First-principles data

Formula; System; Functional; Remark; Thermochemical threshold energy at 0 K [eV]
gas-phase dissociative ionization e⁻ + HfCp(OMe) → HfCp⁺ + OCH3 + 2 e⁻; -; CCSD(T)//ωB97X-D3(BJ); "not checked against measurements; a ground state's spin is unsure"; 11.41
gas-phase dissociative ionization e⁻ + AlMe3(py) → AlMe2(py)⁺ + CH3 + 2 e⁻; py: pyridine; CCSD(T)//ωB97X-D3(BJ); not checked against measurements; 8.09
gas-phase channel e⁻ + ScCl3·C5H5N → ScCl2·C5H5N + Cl⁺ + 2 e⁻; py: pyridine; ωB97M-V//ωB97X-D3(BJ); not checked against measurements; 18.18
gas-phase dissociative electron attachment e⁻ + In(NHMe)3 → In(NHMe)2 + NHMe⁻; -; CCSD(T)//ωB97X-D3(BJ); not checked against measurements; 2.30
the gas-phase dissociative electron attachment e⁻ + BCpMe2 → BMe2⁻ + Cp; -; CCSD(T)//ωB97X-D3(BJ); not checked against measurements; 3.54
gas-phase dissociative electron attachment e⁻ + SnCl2(NHMe2) → SnCl(NHMe2)⁻ (as loosely held pieces) + Cl; -; CCSD(T)//ωB97X-D3(BJ); not checked against measurements; 3.42
gas-phase dissociative electron attachment e⁻ + Ti(OMe)3(OSiMe3) → Ti(OMe)2(OSiMe3)⁻ + OCH3; -; r2SCAN-D4//ωB97X-D3(BJ); not checked against measurements; 4.00
gas-phase dissociative ionization e⁻ + Mo(NCMe)2 → Mo(NCMe) + MeCN⁺ + 2 e⁻; NCMe: acetonitrile; CCSD(T)//ωB97X-D3(BJ); not checked against measurements; 13.98